[transition-state theory on rev-vdW-DF2//r2SCAN+rVV10] a-HfO2 with an OH site density of 6.7 sites/nm², reaction [C4H9S]* + Ru(EtCp)2 → EtCp* + [C4H9S]Ru(EtCp) (Ru(EtCp)2 = bis(ethylcyclopentadienyl)ruthenium) at a full inhibitor layer of butanethiol (bound by BuSH + OH* → C4H9S* + H2O; 3.3 per nm²), less one molecule per cell,, 10 Pa gas pressure, 1.19 nm² cell (remark: not checked against measurements; a lower path may exist; from a constrained structure, not a true saddle; one patch of a glass that a learned potential made; the constraint may raise the top; the true top may be higher; with estimated vibrations): log10 of the rate constant from the adsorbed state in s⁻¹ at 250 °C = -25.6
[HSE06] Ta on Al's site in a stack of amorphous Al2O3 between TaN(001) electrodes with 4.8 more O per nm², 2.4 Å from the electrode's outer plane at interface 1, at a site bonded to 4 O, 8.0×10¹³ per cm² (remark: one site in one model; includes a wider rearrangement of the stack; only its sign was checked against measurements): electron injection barrier shift (positive = EWF increase) = 0.04 eV
[r2SCAN + Boltzmann transport with a constant mean free path] V2Al5Ge5 (Cmcm, #63), r2SCAN-relaxed structure, a < c < b (remark: not checked against measurements): Δρ_⊥/ρ_0 (orbital, averaged over three axes, Bλ = 100 T·nm) = 2.3 %, Δρ_⊥/ρ_0 (orbital, averaged over three axes, Bλ = 1000 T·nm) = 57 %, orbital Δρ/ρ (B ∥ I, three-axis average, Bℓ = 100 T nm) = 0.70 %, orbital Δρ/ρ (B ∥ I, three-axis average, Bℓ = 1000 T nm) = 12 %
[r2SCAN-D4/SMD//B3LYP-D4] aqueous reaction Y(OH)2(H2O)-OSi(OH)3 + HCl (Y–O cleavage, Y silicate cluster model), with 3 extra waters treated explicitly, 1 mol L⁻¹ preassembled etchant, metal first coordinates the incoming group (remark: this method missed its lab check; the metal has fewer neighbors than in many solids, so may react far more easily than its film; the metal may hold too few waters; ωB97M-V's barriers on metals are below measured ones; forms with a further bridge, which can be much lower, were left out): Gibbs free energy barrier at 25 °C (largest rise from the reactants or any preceding minimum) = 32.7 kJ mol⁻¹, log10 of the Eyring rate constant per bond (s⁻¹) at 25 °C and 1 M preassociated etchant = 7.1
[r2SCAN with HSE06 band edges] cubic aluminum arsenide, substitutional Ir impurity at the Al site, best-case growth conditions for incorporation, μ_Ir = -1.11 eV and μ_Al = -0.96 eV with the elemental standard states as zero (remark: not checked against measurements): formation energy in the +2 charge state with the Fermi level at the valence band maximum = 2.04 eV, formation energy in the 0 charge state with the Fermi level at the valence band maximum = 3.06 eV, formation energy in the -1 charge state with the Fermi level at the valence band maximum = 4.65 eV, formation energy in the -2 charge state with the Fermi level at the valence band maximum = 6.79 eV, formation energy in the -3 charge state with the Fermi level at the valence band maximum = 9.70 eV, formation energy with the Fermi level at midgap = 3.06 eV
[r²SCAN] TiP-type hafnium phosphide, r2SCAN-optimized geometry: ballistic conductance per unit area across the (0001) plane = 0.230 ×10¹⁵ S/m², ballistic conductance per unit area across the (10-10) plane = 0.322 ×10¹⁵ S/m², ballistic conductance per unit area across the (11-20) plane = 0.328 ×10¹⁵ S/m², ballistic conductance per unit area across the (10-11) plane = 0.317 ×10¹⁵ S/m²
[binary-encounter-Bethe (BEB) theory on Hartree-Fock orbitals with an ωB97M-V threshold] gaseous InCl(NMe3), name: chloro(trimethylamine)indium (remark: not checked against measurements): electron-impact TICS at 10 eV = 0.515 Å², electron-impact TICS at 12 eV = 1.37 Å², electron-impact TICS at 15 eV = 3.23 Å², electron-impact TICS at 20 eV = 6.94 Å², electron-impact TICS at 30 eV = 12.2 Å², electron-impact TICS at 50 eV = 16.8 Å²
[r²SCAN] H (interstitial) at the (111) Al3Sc // (0001) Ru coincidence interface, Γ = 1/0.87 atoms/nm², 3:13 interface supercell, twisted by 16.1°, Ru lattice strained 2.7% and 2.7% (remark: not checked against measurements; an idealized interface, with no sites tried inside the Ru; the conductor would break within itself first): E_FS^seg, bulk Al3Sc interstitial site to Al3Sc fracture surface (negative if bound) = -1.24 eV